DFT results

* amorphous In-Ga-O with In:Ga = 2:1, In atom (bonded to 6 O; 3.18 Å from the defect) at interstitial H (charge +1; as a hydroxyl; nearest metals In at 2.5 Å, In at 2.6 Å, In at 2.8 Å, Ga at 2.8 Å and In at 3.1 Å): LAK on r²SCAN geometries (remark: such values missed their lab check, which had only other elements; a learned potential made the glass) indium-115 quadrupolar coupling C_Q -203 MHz
* amorphous In-Zn-O with In:Zn = 5:1, In atom (bonded to 6 O; 3.92 Å from the defect) at an O vacancy holding one H (charge +1; as H on metal; the missing O was bonded to 3 In; nearest metals In at 1.9 Å, In at 2.0 Å, In at 2.1 Å, Zn at 3.5 Å and In at 3.5 Å): r²SCAN (remark: such values missed their lab check, which had only other elements; a learned potential made the glass) indium-115 quadrupolar coupling C_Q -214 MHz, EFG asymmetry parameter η 0.39
* a-In–Ga–Zn–O with cation ratio In:Ga:Zn = 5:1:6, In atom (bonded to 6 O; to 5 O without the defect; 3.17 Å from the defect) at an O vacancy (charge +2; the missing O was bonded to 3 In; nearest metals In at 2.1 Å, In at 2.3 Å, In at 2.4 Å, In at 3.0 Å and In at 3.2 Å): r²SCAN (remark: such values missed their lab check, which had only other elements; a learned potential made the glass) indium-115 quadrupolar coupling C_Q -197 MHz, EFG asymmetry parameter η 0.58
* amorphous In-Ga-O with In:Ga = 3:1, In atom (bonded to 6 O at 2.07 to 2.39 Å), defect-free, melt-quenched sample 8: r²SCAN (remark: such values missed their lab check, which had only other elements; a learned potential made the glass) indium-115 quadrupolar coupling C_Q 280 MHz, EFG asymmetry parameter η 0.49
* amorphous In-Zn-O with In:Zn = 2:1, In atom (bonded to 5 O; 3.12 Å from the defect) at interstitial H (charge +1; as a hydroxyl; nearest metals Zn at 2.4 Å, Zn at 2.5 Å, Zn at 2.5 Å, In at 2.8 Å and Zn at 2.9 Å): LAK on r²SCAN geometries (remark: such values missed their lab check, which had only other elements; a learned potential made the glass) indium-115 quadrupolar coupling C_Q 190 MHz
* amorphous In-Ga-Zn oxide (In:Ga:Zn = 10:1:1), In atom (bonded to 5 O; 3.54 Å from the defect) (the lower in coupling of 2 such) at an O vacancy (charge 0; the missing O was bonded to 3 In and 1 Ga; nearest metals Ga at 1.7 Å, In at 1.9 Å, In at 2.4 Å, In at 2.9 Å and In at 3.5 Å): HSE06 on r²SCAN geometries (remark: such values missed their lab check, which had only other elements; a learned potential made the glass) indium-115 quadrupolar coupling C_Q -369 MHz
* a-In–Ga–Zn–O with cation ratio In:Ga:Zn = 3:2:1, In atom (bonded to 5 O at 2.09 to 2.21 Å), defect-free, melt-quenched sample 4: r²SCAN (remark: such values missed their lab check, which had only other elements; a learned potential made the glass) indium-115 quadrupolar coupling C_Q 239 MHz, EFG asymmetry parameter η 0.84
* amorphous In-Ga-Zn oxide (In:Ga:Zn = 2:1:2), In atom (bonded to 5 O; 3.85 Å from the defect) (the lower in coupling of 2 such) at an O vacancy holding one H (charge +1; as H on metal; the missing O was bonded to 2 In and 1 Ga; nearest metals In at 2.0 Å, Ga at 2.0 Å, In at 2.1 Å, Ga at 3.2 Å and Zn at 3.6 Å): HSE06 on r²SCAN geometries (remark: such values missed their lab check, which had only other elements; a learned potential made the glass; includes a lasting rearrangement of the glass) indium-115 quadrupolar coupling C_Q -322 MHz
* amorphous In-Ga-Zn oxide (In:Ga:Zn = 4:1:1), In atom (bonded to 5 O; 3.19 Å from the defect) at an O vacancy holding two H (charge +2; as one H on metal and a hydroxyl; the missing O was bonded to 3 In; nearest metals In at 2.1 Å, In at 2.1 Å, In at 2.2 Å, In at 3.0 Å and In at 3.5 Å): LAK on r²SCAN geometries (remark: such values missed their lab check, which had only other elements; a learned potential made the glass; the structure isn't a minimum in HSE06) indium-115 quadrupolar coupling C_Q 237 MHz
* amorphous In2O3, In atom (with a share of the trapped electrons; neighbours O at 2.15, 2.18, 2.19 and 2.32 Å; nearest metal In at 2.88 Å; 2.01 Å from the defect) at an O vacancy (charge 0; the missing O was bonded to 3 In; nearest metals In at 1.8 Å, In at 2.0 Å, In at 2.6 Å, In at 3.5 Å and In at 3.8 Å): r²SCAN (remark: such values missed their lab check, which had only other elements; a learned potential made the glass; the structure isn't a minimum in HSE06; the sign means little, as η is near 1) indium-115 quadrupolar coupling C_Q 230 MHz, EFG asymmetry parameter η 0.91
* amorphous In-Zn-O with In:Zn = 1:1, In atom (bonded to 4 O; to 5 O without the defect; 2.21 Å from the defect) at an O vacancy (charge +2; the missing O was bonded to 4 In; nearest metals In at 2.2 Å, In at 2.3 Å, In at 2.4 Å, In at 2.8 Å and Zn at 3.2 Å): LAK on r²SCAN geometries (remark: such values missed their lab check, which had only other elements; a learned potential made the glass) indium-115 quadrupolar coupling C_Q -283 MHz
* amorphous In-Ga-Zn oxide (In:Ga:Zn = 3:1:1), In atom (bonded to 6 O; 3.33 Å from the defect) at an O vacancy with one H 2.9 Å away (charge -1; as H on metal; the missing O was bonded to 2 In, 1 Ga and 1 Zn; the metals nearest to the vacant site are Ga at 1.4 Å, In at 2.0 Å, In at 2.2 Å, Zn at 2.4 Å and Ga at 3.2 Å): HSE06 on r²SCAN geometries (remark: such values missed their lab check, which had only other elements; a learned potential made the glass; the structure isn't a minimum in HSE06; it may ionize in a larger cell; metals trap two of the electrons, and in HSE06 such forms are almost never as stable as charge +1) indium-115 quadrupolar coupling C_Q -158 MHz
* a-In–Ga–Zn–O with cation ratio In:Ga:Zn = 1:2:1, In atom (bonded to 6 O at 2.16 to 2.50 Å), defect-free, melt-quenched sample 7: r²SCAN (remark: such values missed their lab check, which had only other elements; a learned potential made the glass) indium-115 quadrupolar coupling C_Q 124 MHz, EFG asymmetry parameter η 0.38
* amorphous In-Zn-O with In:Zn = 1:2, In atom (bonded to 5 O; to 6 O without the defect; 2.42 Å from the defect) at an O vacancy with one H 2.4 Å away (charge -1; as H on metal; the missing O was bonded to 2 In and 2 Zn; the metals nearest to the vacant site are In at 1.8 Å, Zn at 2.2 Å, In at 2.4 Å, Zn at 2.4 Å and Zn at 3.5 Å): LAK on r²SCAN geometries (remark: such values missed their lab check, which had only other elements; a learned potential made the glass; it may ionize in a larger cell; metals trap two of the electrons, and in HSE06 such forms are almost never as stable as charge +1) indium-115 quadrupolar coupling C_Q 221 MHz
* amorphous In-Ga oxide (In:Ga = 1:1), In atom (bonded to 4 O; to 5 O without the defect; 2.68 Å from the defect) at an O vacancy (charge +2; the missing O was bonded to 2 In and 1 Ga; nearest metals In at 2.1 Å, In at 2.7 Å, Ga at 3.0 Å, Ga at 3.0 Å and Ga at 3.2 Å): r²SCAN (remark: such values missed their lab check, which had only other elements; a learned potential made the glass; includes a lasting rearrangement of the glass) indium-115 quadrupolar coupling C_Q -248 MHz, EFG asymmetry parameter η 0.80